Calculated properties

With PBEsol, we obtain for TaPt (space group Pmma) a N(E) within ~0.2 eV of EF of 0.787 states/eV per atom, a mean carrier speed at the Fermi energy of 4.024 10⁵ m/s, an isotropic shear modulus μ (Hill approximation) of 121.5 GPa, a VRH-averaged elastic modulus E of 316.9 GPa, a Poisson's ratio (Voigt–Reuss–Hill average) of 0.304 and a longitudinal acoustic velocity (polycrystalline average) of 4.694 km s⁻¹. With HSE06, we obtain for YMnPdP₂ (space group I-4m2, #119) (fixed YMnNiP₂ cell) a N(E) within ~0.2 eV of EF of 0.250 states/eV per atom. Calculations on Sr₂Ti₂Sb₂OF₂ (space group I4/mmm, #139) with LDA (VWN) yield a N(E) within ~0.2 eV of EF of 0.410 states/eV per atom. With WC, we obtain for FeAlSn (space group I4mm, #107) (+2.25% biaxial strain parallel to (001)) a N(E) within ~0.2 eV of EF of 0.200 states/eV per atom, a mean carrier speed at the Fermi energy of 5.739 10⁵ m/s, a DOS spin polarization near EF of 91.64 % and a largest single-site spin moment (m_max) of 1.204 μB. Calculations on CaIn₂ (space group P6₃/mmc, #194) (+4.5% biaxial strain parallel to (11-20)) with PBEsol yield a N(E) within ~0.2 eV of EF of 0.189 states/eV per atom, a strain energy of 24.09 meV per atom and a mean in-plane stress (negative in compression) of 3.027 GPa. In the lab, MnNi3 (Pm-3m) shows an ordered moment of 3.18 μB (powder, for Mn, ordered, W = 0.905, neutron diffraction). With PBEsol, we obtain for MnNi3 (space group Pmmn) (remark: doubtful) a N(E) within ~0.2 eV of EF of 1.657 states/eV per atom, a DOS spin polarization near EF of 8.59 % and a largest single-site spin moment (m_max) of 2.899 μB. With HSE06, we obtain for Ta₄Ti₅ (space group I4/mmm, #139) a N(E) within ~0.2 eV of EF of 1.384 states/eV per atom. When unstrained CoPt3 (L1_2 ordered, Pm-3m) is measured, the ordered moment is 1.64 μB (for Co, bulk, chemically ordered, polarized neutron scattering). With AM05, we obtain for CoPt3 (space group Pm-3m) (+1% biaxial strain in the (110) plane) a N(E) within ~0.2 eV of EF of 1.394 states/eV per atom, a mean carrier speed at the Fermi energy of 3.286 10⁵ m/s, a DOS spin polarization near EF of -41.05 %, a largest single-site spin moment (m_max) of 1.920 μB, a strain energy of 4.020 meV per atom and a mean in-plane stress (negative in compression) of 4.635 GPa. With HSE06, we obtain for TiTa₃C₃Si (space group R3m, #160) a N(E) within ~0.2 eV of EF of 0.367 states/eV per atom. Calculations on La₂Ni₄P₃ (space group I-4m2, #119) with optB86b-vdW yield a N(E) within ~0.2 eV of EF of 0.288 states/eV per atom. With r²SCAN, we obtain for CaZnBiSb (space group I4/mmm, #139) a N(E) within ~0.2 eV of EF of 0.119 states/eV per atom. With LDA, we obtain for Fe₅Al₃ (space group Cmmm, #65) (uniaxially strained by +1.5% along [001], zero transverse strain) a N(E) within ~0.2 eV of EF of 0.940 states/eV per atom, a DOS spin polarization near EF of -30.87 %, a largest single-site spin moment (m_max) of 1.965 μB, a strain energy of 3.199 meV per atom and a uniaxial normal stress (compression negative) of 6.089 GPa. Calculations on Sr₂Pt₄SnGeSi₂ (space group P-4m2, #115) (at a pressure of 16 GPa) with TASK yield a N(E) within ~0.2 eV of EF of 0.331 states/eV per atom. With r²SCAN, we obtain for Zn₂RhAl₃ (space group R-3m, #166) (at a pressure of 10 GPa) a N(E) within ~0.2 eV of EF of 0.253 states/eV per atom, an isotropic shear modulus μ (Hill approximation) of 69.88 GPa, a VRH-averaged elastic modulus E of 182.1 GPa, a second-order elastic constant C11 of 232.2 GPa, a second-order elastic constant C12 of 79.40 GPa and a second-order elastic constant C13 of 123.2 GPa. With r²SCAN, we obtain for Hf₄AuGeC₂ (space group P-6m2, #187) (+1.5% biaxial strain parallel to (0001)) a N(E) within ~0.2 eV of EF of 0.426 states/eV per atom, a strain energy of 6.990 meV per atom and a mean in-plane stress (negative in compression) of 4.500 GPa. Calculations on gadolinium copper oxide (space group I4/mmm, #139) (uniaxially strained by -1.6% along [100]) with PBEsol yield a N(E) within ~0.2 eV of EF of 0.111 states/eV per atom, a DOS spin polarization near EF of 11.34 %, a largest single-site spin moment (m_max) of 6.772 μB, a strain energy of 2.106 meV per atom and a uniaxial normal stress (compression negative) of -3.251 GPa.